Calculated properties

Ca1 Ga1 Pt1 (1 0 0) surface (Pnma), outermost layer Ca, subsurface Ga by r²SCAN -> mean of the two principal surface stresses (tension positive) 1.5 N/m